Computed values

crystal  case  method  remark  result
an isolated pair of neutral Ne and Ti atoms  lowest electronic state found, spin-unrestricted  scalar-relativistic Hartree-Fock  unlike r2SCAN's  number of excess majority-spin electrons at a distance of 2 Å 2; number of excess majority-spin electrons at a distance of 2.2 Å 2; number of excess majority-spin electrons at a distance of 2.4 Å 2; number of excess majority-spin electrons at a distance of 2.6 Å 2; number of excess majority-spin electrons at a distance of 2.8 Å 2
single gas-phase pair of neutral Ni and Sn atoms  lowest state identified, spin-unrestricted SCF  scalar-relativistic r²SCAN  -  number of excess majority-spin electrons at a distance of 0.3 Å 0.00; number of excess majority-spin electrons at a distance of 0.35 Å 2; number of excess majority-spin electrons at a distance of 0.4 Å 0.00; number of excess majority-spin electrons at a distance of 0.45 Å 2; number of excess majority-spin electrons at a distance of 0.5 Å 2; number of excess majority-spin electrons at a distance of 0.6 Å 2
an isolated pair of neutral W and Pt atoms  lowest electronic state found, spin-unrestricted  scalar-relativistic r²SCAN  spin-contaminated, so the true ground state's may differ  number of excess majority-spin electrons at a distance of 1.8 Å 2
single gas-phase pair of neutral He and Pd atoms  lowest state identified, spin-unrestricted SCF  scalar-relativistic r²SCAN  -  number of excess majority-spin electrons at a distance of 0.7 Å 0.00; number of excess majority-spin electrons at a distance of 0.8 Å 0.00; number of excess majority-spin electrons at a distance of 0.9 Å 0.00; number of excess majority-spin electrons at a distance of 1 Å 0.00; number of excess majority-spin electrons at a distance of 1.1 Å 0.00; number of excess majority-spin electrons at a distance of 1.2 Å 0.00
single gas-phase pair of neutral La and Tl atoms  lowest state identified, spin-unrestricted SCF  scalar-relativistic r²SCAN  -  number of excess majority-spin electrons at a distance of 1.6 Å 0.00; number of excess majority-spin electrons at a distance of 1.8 Å 0.00; number of excess majority-spin electrons at a distance of 2 Å 0.00; number of excess majority-spin electrons at a distance of 2.2 Å 0.00; number of excess majority-spin electrons at a distance of 2.4 Å 2; number of excess majority-spin electrons at a distance of 2.6 Å 4
single gas-phase pair of neutral Si and Sc atoms  lowest state identified, spin-unrestricted SCF  scalar-relativistic CCSD(T)  unlike r2SCAN's  number of excess majority-spin electrons at a distance of 2.2 Å 3
an isolated pair of neutral As and Y atoms  lowest electronic state found, spin-unrestricted  scalar-relativistic Hartree-Fock  unlike r2SCAN's  number of excess majority-spin electrons at a distance of 0.35 Å 2
single gas-phase pair of neutral Ge and Tc atoms  lowest state identified, spin-unrestricted SCF  scalar-relativistic r²SCAN  -  number of excess majority-spin electrons at a distance of 1.6 Å 3; number of excess majority-spin electrons at a distance of 1.8 Å 3
an isolated pair of neutral Mg and Xe atoms  lowest electronic state found, spin-unrestricted  scalar-relativistic r²SCAN  -  number of excess majority-spin electrons at a distance of 0.2 Å 0.00; number of excess majority-spin electrons at a distance of 0.25 Å 0.00; number of excess majority-spin electrons at a distance of 0.3 Å 0.00; number of excess majority-spin electrons at a distance of 0.35 Å 0.00; number of excess majority-spin electrons at a distance of 0.4 Å 2; number of excess majority-spin electrons at a distance of 0.45 Å 4
single gas-phase pair of neutral Ni and I atoms  lowest state identified, spin-unrestricted SCF  scalar-relativistic r²SCAN  -  number of excess majority-spin electrons at a distance of 0.3 Å 3; number of excess majority-spin electrons at a distance of 0.4 Å 1; number of excess majority-spin electrons at a distance of 0.45 Å 1; number of excess majority-spin electrons at a distance of 0.5 Å 1; number of excess majority-spin electrons at a distance of 0.6 Å 1; number of excess majority-spin electrons at a distance of 0.7 Å 1
single gas-phase pair of neutral P and Br atoms  lowest state identified, spin-unrestricted SCF  scalar-relativistic r²SCAN  -  number of excess majority-spin electrons at a distance of 0.5 Å 4; number of excess majority-spin electrons at a distance of 0.6 Å 4; number of excess majority-spin electrons at a distance of 0.7 Å 2; number of excess majority-spin electrons at a distance of 0.8 Å 2; number of excess majority-spin electrons at a distance of 0.9 Å 2; number of excess majority-spin electrons at a distance of 1 Å 2
single gas-phase pair of neutral Mg and Br atoms  lowest state identified, spin-unrestricted SCF  scalar-relativistic r²SCAN  -  number of excess majority-spin electrons at a distance of 0.5 Å 1; number of excess majority-spin electrons at a distance of 0.7 Å 1; number of excess majority-spin electrons at a distance of 0.8 Å 1; number of excess majority-spin electrons at a distance of 0.9 Å 1; number of excess majority-spin electrons at a distance of 1 Å 1; number of excess majority-spin electrons at a distance of 1.1 Å 1
single gas-phase pair of neutral In and Cs atoms  lowest state identified, spin-unrestricted SCF  scalar-relativistic MP2  unlike r2SCAN's  number of excess majority-spin electrons at a distance of 0.6 Å 2
an isolated pair of neutral S and Zr atoms  lowest electronic state found, spin-unrestricted  scalar-relativistic PBE0  unlike r2SCAN's  number of excess majority-spin electrons at a distance of 1.1 Å 2; number of excess majority-spin electrons at a distance of 1.2 Å 2; number of excess majority-spin electrons at a distance of 1.3 Å 2; number of excess majority-spin electrons at a distance of 1.4 Å 0.00; number of excess majority-spin electrons at a distance of 1.5 Å 0.00; number of excess majority-spin electrons at a distance of 1.6 Å 0.00
single gas-phase pair of neutral B and Lu atoms  lowest state identified, spin-unrestricted SCF  scalar-relativistic MP2  less sure, as one determinant describes the pair poorly; unlike r2SCAN's  number of excess majority-spin electrons at a distance of 2 Å 4
single gas-phase pair of neutral H and Cl atoms  lowest state identified, spin-unrestricted SCF  scalar-relativistic r²SCAN  -  number of excess majority-spin electrons at a distance of 0.25 Å 0.00; number of excess majority-spin electrons at a distance of 0.3 Å 0.00; number of excess majority-spin electrons at a distance of 0.35 Å 0.00; number of excess majority-spin electrons at a distance of 0.4 Å 0.00; number of excess majority-spin electrons at a distance of 0.45 Å 0.00; number of excess majority-spin electrons at a distance of 0.5 Å 0.00